BaCaGeSe4 in P21/m
functional: HSE06
computed band gap: 2.4 eV

Ni12Pt2Ge7 in P-6
functional: HSE06
computed band gap: 0.0 eV

CuV2Te4 in Pm
functional: HSE06
computed band gap: 0.0 eV

VHP2O7 in P21
functional: HSE06
computed band gap: 3.2 eV

La2AuGa7 in P4mm
functional: r²SCAN
computed band gap: 0.0 eV

KSrInAs2 in C2/m
functional: HSE06
computed band gap: 0.8 eV

La8FeSn2 in C2/m
functional: r²SCAN
computed band gap: 0.0 eV

Ca2Ag2US6 in C2/m
functional: r2SCAN+rVV10
computed band gap: 0.5 eV

Rh6PtGa in C2/m
functional: r²SCAN
computed band gap: 0.0 eV

NaNpH2Cl8 in P-1
functional: HSE06
computed band gap: 2.6 eV

Y6In3O in Cmc21
functional: r²SCAN
computed band gap: 0.0 eV

Cs7O2Br3 in I4/mmm
functional: HSE06
computed band gap: 1.8 eV

bismuth orthoborate (BiBO3) in P21/c
functional: GW (G0W0 from r2SCAN)
computed band gap: 5.1 eV

MgFeV(P2O7)2 in P1
functional: HSE06
computed band gap: 2.4 eV

LiCuThSe3 in Cmcm
functional: HSE06
computed band gap: 2.1 eV

Sc5GaS4 in I4/m
functional: HSE06
computed band gap: 0.0 eV

EuBrCl in Pnma
functional: HSE06
computed band gap: 3.2 eV

TiCoPdAl in F-43m
functional: HSE06
computed band gap: 0.0 eV

Li5CuSe3 in C2/c
functional: HSE06
computed band gap: 3.0 eV

CsLuHgTe3 in Cmcm
functional: r2SCAN+rVV10
computed band gap: 1.2 eV

Ac2NpN2Te2 in C2/m
functional: r2SCAN+rVV10
computed band gap: 0.2 eV

KLiFeCl5 in C2/c
functional: HSE06
computed band gap: 2.9 eV

Ni3Pd2 in R-3m
functional: HSE06
computed band gap: 0.0 eV

Li4CrW3O12 in P1
functional: HSE06
computed band gap: 1.1 eV

Cs2TlMoBr6 in Fm-3m
functional: HSE06
computed band gap: 3.4 eV

Ca2CdIrO6 in R-3
functional: HSE06
computed band gap: 1.9 eV

CsKPtP2 in Cmcm
functional: r2SCAN+rVV10
computed band gap: 0.8 eV

Ag6SiO4(SO4) in I41/amd
functional: HSE06
computed band gap: 0.9 eV

BaHf15O31 in P1
functional: HSE06
computed band gap: 5.6 eV

K2Sr2PuO6 in C2/m
functional: r2SCAN+U
computed band gap: 1.3 eV

Mn4FeCo3 in Immm
functional: r²SCAN
computed band gap: 0.0 eV

K3Sb2Cl9 in P-3m1
functional: HSE06
computed band gap: 2.8 eV